Calculated properties

formula  system  theory  remark  density of atomic contacts across the interface between film-side O and electrode-side Mo [per nm²]  closest O(film)···Mo(electrode) contact [Å]  mean interfacial bond length between film O and electrode Mo [Å]  density of atomic contacts across the interface between film-side Zn and electrode-side Mo [per nm²]  closest Zn(film)···Mo(electrode) contact [Å]  mean interfacial bond length between film Zn and electrode Mo [Å]
wurtzite Zn0.67Mg0.33O(0001) sandwiched between short-circuited Mo-terminated MoN(0001) electrodes  8 cation planes thick, ordered alloy with zigzag chains of the rarer cation, NiAs-type MoN strained to fit the film, single domain, at the interface that the polarization points toward  r²SCAN+rVV10  not checked against measurements; an interface reacted; the film reconstructed here  11.0  2.17  2.20  22.0  2.64  2.83